r²SCAN+D3(BJ)-ATM run on LaAl3O6 (space group C2/c) finished: calculated bandgap = 4.70 eV
LDA run on Ti4Ir2Co(10-11) surface (space group R-3m), slab thickness = 10.9 Å finished: calculated bandgap = 0.00 eV
r2SCAN run on Mn3Co3Si2 (space group R3m) finished: calculated bandgap = 0.00 eV
LDA run on BaSrZnBi2 (space group Cmc21) (remark: doubtful: the gap is so narrow that the bands may be crossed or inverted) finished: calculated bandgap = 0.06 eV